Computed values

* chromium sulfur bromide (Pmmn): rev-vdW-DF2 (remark: doubtful: the gap is so narrow that the bands may be inverted) harmonic average of the effective mass of holes over crystal directions 0.409 m_0
* Al2GaSb2As (Cm): DFT (LDA) (remark: doubtful: the gap is so narrow that the bands may be inverted) harmonic average of the effective mass of holes over crystal directions 0.110 m_0
* Mg2Zn3O5 (Cm): DFT-PBEsol (remark: doubtful) harmonic average of the effective mass of holes over crystal directions 0.718 m_0
* SnGeSi2O8 (P1): DFT-PBE (remark: doubtful) harmonic average of the effective mass of holes over crystal directions 5.973 m_0
* Ba2ZnAsBi (Ima2): DFT-PBE (remark: doubtful) harmonic average of the effective mass of holes over crystal directions 0.301 m_0
* Li5F3Cl2 (R-3m), at 6 GPa: DFT (r2SCAN) harmonic average of the effective mass of holes over crystal directions 0.810 m_0
* BST50 (P4/mmm): vdW-DF (remark: doubtful) harmonic average of the effective mass of holes over crystal directions 1.184 m_0
* InAuS3 (indium gold sulfide) (C2/c): DFT-PBEsol harmonic average of the effective mass of holes over crystal directions 1.944 m_0
* MgTaNbO6 (P-421m), -1.5% biaxial strain in the (100) plane: DFT-PBEsol harmonic average of the effective mass of holes over crystal directions 2.253 m_0, strain energy 4.395 meV atom⁻¹, average of the two in-plane principal stresses (tension taken as positive) -4.106 GPa
* ScB2N3 (Fmm2): r²SCAN+rVV10 harmonic average of the effective mass of holes over crystal directions 1.149 m_0
* Na3LiNb4O12 (sodium lithium niobium oxide) (C2), -0.75% biaxial strain in the (001) plane: DFT-PBEsol harmonic average of the effective mass of holes over crystal directions 3.185 m_0, strain energy 1.163 meV atom⁻¹, average of the two in-plane principal stresses (tension taken as positive) -1.885 GPa
* Zn10SSe8Te (Cm), -3% biaxial strain in the (001) plane: DFT-PBEsol (remark: doubtful) harmonic average of the effective mass of holes over crystal directions 0.272 m_0
* Zn2GaAl3O8 (zinc gallium aluminum oxide) (Cm), -4.5% biaxial strain in the (010) plane, other dimensions held: DFT (LDA) (remark: doubtful) harmonic average of the effective mass of holes over crystal directions 1.622 m_0
* w-boron nitride (P63mc), -3% uniaxial strain along [0001]: DFT (r2SCAN) harmonic average of the effective mass of holes over crystal directions 0.714 m_0, strain energy 18.82 meV atom⁻¹, applied uniaxial stress (σ > 0 for tension) -35.13 GPa
* zirconium titanate (P21/m): DFT (LDA) (remark: doubtful: the cell's symmetry or starting geometry may have kept it from a lower structure) harmonic average of the effective mass of holes over crystal directions 2.056 m_0
* Si3GeN4SeO (P1), +1.5% biaxial strain in the (100) plane: DFT-PBEsol (remark: doubtful: the cell isn't fully relaxed) harmonic average of the effective mass of holes over crystal directions 3.307 m_0, strain energy 5.743 meV atom⁻¹, average of the two in-plane principal stresses (tension taken as positive) 4.613 GPa